BaPdPtAl (R3m) | DFT-r2SCAN | Ba 5p orbital occupancy per atom: 6.0 | occupied Ba 5p band center relative to the Fermi level: -13.60 eV | Pd 4d orbital occupancy per atom: 9.5 | occupied Pd 4d band center relative to the Fermi level: -3.02 eV | Pt 5d orbital occupancy per atom: 9.2 | occupied Pt 5d band center relative to the Fermi level: -3.20 eV